Computed values

Q: What does DFT-HSE06 give for a Si vacancy near the SiO2/4H-SiC(11-20) interface (in 4H-SiC, d = 3.8 Å from interface 1, site CN = 4 (C)) (remark: one site in one model; shallow levels aren't counted; the defect moves or rebonds away from this site)?
A: The thermodynamically stable charge state with EF at the 4H-SiC valence band maximum is 2 e and the stable charge state at the CBM of 4H-SiC is -3 e.